SnHfO4 (Cmmm)
functional: DFT (PBE)
average volume per atom: 13 Å³ per atom

WVO4 (I-4m2, tetragonal), at 5 GPa
functional: DFT (PBEsol)
average volume per atom: 10 Å³ per atom